orthorhombic Ag₃PSe₄ (#31) by DFT (r2SCAN) -> min. optical phonon freq. at Γ (imag. as negative) 17.62 cm-1
cubic TiN (#221) by r2SCAN+SOC -> electronic DOS in a window of about ±0.2 eV centered on the Fermi energy 0.513 states/eV per atom, maximum local spin moment 0.307 μB, largest absolute orbital contribution to an atom's magnetic moment 0.001 μB
tetragonal Mn₄Pt₃Ni (#123) by MACE-MPA-0 (machine-learned potential) -> min. optical phonon freq. at Γ (imag. as negative) 60.19 cm-1
cubic Fr₂MoCuI₆ (#225) by BEEF-vdW (remark: not the ground state) -> min. optical phonon freq. at Γ (imag. as negative) -49.82 cm-1
SrLaCu2As2 (P-3m1) by vdW-DF3-opt2 -> enthalpy of formation -0.89 eV per atom
MgAl8 (I4/mmm) by PET-OMat-S (machine-learned potential) -> enthalpy of formation 0.01 eV per atom
cubic HfPt₃ (#221), at the lattice parameters of TiPt₃ by WC+SOC -> electronic DOS in a window of about ±0.2 eV centered on the Fermi energy 0.071 states/eV per atom
tetragonal Zn₃WN₄ (#121) by DFT (PBEsol) -> total (electronic + ionic) dielectric constant 13.2
hexagonal HfNi₆Ge (#187) by rev-vdW-DF2 -> electronic DOS in a window of about ±0.2 eV centered on the Fermi energy 0.487 states/eV per atom
hexagonal KBC (#187) by DFT (PBEsol) (remark: doubtful: the smearing may have much effect on the result; without LO-TO splitting) -> highest optical phonon frequency at Γ 921 cm-1
cubic NiCu₃ (#221) by EAM (force field) -> volume 11.6 Å^3/atom
cubic MgHfPtZn (#216), under biaxial strain of +1.5% in the (001) plane, other dimensions fixed by MACE-MPA-0 (machine-learned potential) (remark: without LO-TO splitting) -> highest optical phonon frequency at Γ 244 cm-1